First-principles data

* Co3Cu5 (P4/mmm): PBEsol formation energy per atom 0.1 eV/atom
* BaSrFe4O8 (P-31m): PBEsol (remark: not the ground state) formation energy per atom -1.7 eV/atom
* TiSSe (Cm): HSE06+D3(BJ) calculated lowest direct band-gap energy E_dir 0.636 eV
* andalusite (Al2SiO5), at a pressure of 16 GPa: r2SCAN maximum first-shell bond length around aluminum 1.961 Å, ΔV/V -8.048 %